Computed values

Task: estimate the PBEsol result for W2TaHf2N5 (P3m1).
Answer: bulk modulus K 327 GPa

Q: What does HISS give for Ga3SrSi (I4mm) (remark: doubtful)?
A: The density of states N(E) averaged over approximately EF ± 0.2 eV is 0.175 states/eV per atom.

Q: What does PBEsol give for Ga3Al2N3Sb2 (R3m) (remark: without LO-TO splitting)?
A: The ω_max(Γ) is 728 cm^-1.

Task: estimate the PBEsol result for boron trisulfide (B2S3) (Cmc21).
Answer: S-wave velocity of the polycrystalline material 4.985 km s⁻¹ and elastic Debye temperature θD 678.0 K

Task: estimate the HSE06 result for Cu2CaSe2 (P-3m1).
Answer: volume per atom 19.9 Å³/atom

Task: estimate the GAM result for SnCu2Y2 (Cmmm) (remark: doubtful: it includes the strain energy of another functional's geometry).
Answer: formation energy per atom -0.25 eV atom⁻¹

Task: estimate the PET-OMAD-S (machine-learned potential) result for Rh2LaSi2N (I4/mmm) (ε_biax = +1.5% in the (100) plane).
Answer: lowest q = 0 optical phonon frequency ν_opt (minus sign if imaginary) 84.44 cm^-1

Q: What does r²SCAN give for ordered Hf0.5Zr0.5O2 (P21/m)?
A: The bulk modulus K is 172 GPa.

Q: What does optB88-vdW give for NbAlPb2O6 (P4/mmm) (remark: doubtful: it includes the strain energy of another functional's geometry)?
A: The formation energy per atom is -2.42 eV atom⁻¹.

Q: What does r2SCANh give for MgBa3O4 (Pm-3m)?
A: The calculated bandgap is 1.79 eV.

Q: What does PET-OMat-S (machine-learned potential) give for HfCaN2 (R-3m)?
A: The volume per atom is 16.2 Å³/atom.

Q: What does PBEsol give for Cd5S3Se2 (R3m)?
A: The volume per atom is 26.0 Å³/atom.

Q: What does r²SCAN give for TaLi3Se2Te2 (Cmm2) (-0.75% uniaxial strain parallel to [010]) (remark: without LO-TO splitting)?
A: The ω_max(Γ) is 383 cm^-1.

Q: What does r²SCAN give for BaSr2SnN (P4/mmm)?
A: The ρ × λ parallel to the c axis is 14.52 10⁻¹⁶ Ω m².

Q: What does LDA give for GaTaTiC (P-3m1) (ε_biax = +1.5% in the (0001) plane)?
A: The density of states N(E) averaged over approximately EF ± 0.2 eV is 0.323 states/eV per atom.

Q: What does r²SCAN give for WVSr2O6 (Fm-3m) (remark: not the ground state; doubtful; without LO-TO splitting)?
A: The ω_max(Γ) is 709 cm^-1.